{"compound": "TlOCl", "space_group": "Pmmn", "method": "r2SCAN+D3(BJ)", "volume [A^3/atom]": 21.0}
{"compound": "SrNb6O16", "space_group": "Amm2", "method": "MACE-MPA-0 (machine-learned potential)", "volume [A^3/atom]": 13.5}
{"compound": "MgAu5P", "space_group": "P4/mmm, no. 123", "method": "MS-B86bl", "volume [A^3/atom]": 17.4}
{"compound": "Ca5Pb4Al", "space_group": "P4/mmm, no. 123", "system": "pressurized to 2 GPa", "method": "r2SCAN meta-GGA", "volume [A^3/atom]": 27.6}
{"compound": "Mg2Pb2S3Se", "space_group": "Cmm2, no. 35", "method": "HSE06 hybrid DFT", "volume [A^3/atom]": 29.5}
{"compound": "Cs2AlF6", "space_group": "P-3m1, no. 164", "system": "pressurized to 15 GPa", "method": "DFT-LDA", "volume [A^3/atom]": 12.5}
{"compound": "NbV4Rh", "space_group": "F-43m", "system": "+3% uniaxial strain along [001]", "method": "DFT-LDA", "volume [A^3/atom]": 13.6}
{"compound": "SbTeSe3", "space_group": "P2_1/m, no. 11", "system": "pressurized to 4.5 GPa", "method": "r2SCAN meta-GGA", "volume [A^3/atom]": 25.7}
{"compound": "LaYAl2O6", "space_group": "Imm2, no. 44", "system": "pressurized to 6 GPa", "method": "r2SCAN meta-GGA", "volume [A^3/atom]": 10.2}
{"compound": "Ag3TiF7", "space_group": "Cm, no. 8", "method": "PET-OMat-S (machine-learned potential)", "volume [A^3/atom]": 15.5}
{"compound": "Ta3Ni4", "space_group": "I4/mmm, no. 139", "method": "r2SCAN meta-GGA", "volume [A^3/atom]": 13.7}
{"compound": "LiBa4Bi3O12", "space_group": "Im-3m, no. 229", "system": "uniaxial strain ∥ [111]: -2%", "method": "HSE06 hybrid DFT", "volume [A^3/atom]": 15.1}
{"compound": "CuAl2Se4", "space_group": "R-3m, no. 166", "method": "DFT-LDA", "volume [A^3/atom]": 22.0}
{"compound": "SrWF6", "space_group": "Fm-3m, no. 225", "method": "MS-B86bl", "volume [A^3/atom]": 21.9}
{"compound": "In2AlSe4", "space_group": "I-42m", "method": "PET-OMat-S (machine-learned potential)", "volume [A^3/atom]": 31.1}
{"compound": "Cd2Zn3SeSTe3", "space_group": "Cm", "method": "DFT (PBEsol)", "volume [A^3/atom]": 27.3}
{"compound": "ZrMnPt2", "space_group": "Pmmm, no. 47", "method": "DFT (PBEsol)", "remark": "not the ground state", "volume [A^3/atom]": 15.4}
{"compound": "Fe3AlInSi3", "space_group": "P-1, no. 2", "system": "(001) biaxial strain, ε = +2%", "method": "DFT (PBEsol)", "volume [A^3/atom]": 13.1}
{"compound": "Ti2CN", "space_group": "P3m1, no. 156", "method": "GFN1-xTB (tight binding)", "volume [A^3/atom]": 9.6}
{"compound": "Mn4Ru8SbAs3", "space_group": "Pm-3m, no. 221", "system": "uniaxial strain ∥ [001]: -0.75%", "method": "PET-OMat-S (machine-learned potential)", "volume [A^3/atom]": 14.1}
{"compound": "Cr6AlSi", "space_group": "P4/mmm", "method": "r2SCAN meta-GGA", "remark": "doubtful", "volume [A^3/atom]": 12.7}
{"compound": "Ni3Zn3Ga2", "space_group": "Pmmm", "method": "HSEsol", "volume [A^3/atom]": 12.2}
{"compound": "Zr4Pd5In", "space_group": "P4/mmm, no. 123", "system": "uniaxial strain ∥ [110]: -1%", "method": "DFT (PBEsol)", "volume [A^3/atom]": 18.0}
{"compound": "TiMnFePt", "space_group": "F-43m, no. 216", "system": "(001) biaxial strain, ε = +0.75%", "method": "DFT (PBEsol)", "volume [A^3/atom]": 13.5}
{"compound": "LaCo2Ge2", "space_group": "I4/mmm, no. 139", "method": "DFT (PBEsol)", "volume [A^3/atom]": 16.5}
{"compound": "Zr2In", "space_group": "Cmcm, no. 63", "method": "r2SCAN meta-GGA", "volume [A^3/atom]": 22.5}
{"compound": "Cs3TaSe3Te", "space_group": "Cmc2_1, no. 36", "method": "HSE06 hybrid DFT", "volume [A^3/atom]": 43.9}
{"compound": "BaScO6I", "space_group": "P312", "method": "DFT (PBEsol)", "volume [A^3/atom]": 15.6}
{"compound": "Nb3Pd4Si4", "space_group": "Immm, no. 71", "method": "r2SCAN meta-GGA", "volume [A^3/atom]": 15.3}
{"compound": "MgZn3Se4", "space_group": "P-4m2, no. 115", "method": "r2SCAN meta-GGA", "volume [A^3/atom]": 23.5}
{"compound": "CoCuAl2", "space_group": "I4/mmm, no. 139", "system": "uniaxial strain ∥ [110]: -1%", "method": "TM", "volume [A^3/atom]": 11.9}
{"compound": "A15 Nb3Al", "space_group": "Pm-3n", "method": "PET-OMAD-S (machine-learned potential)", "volume [A^3/atom]": 17.0}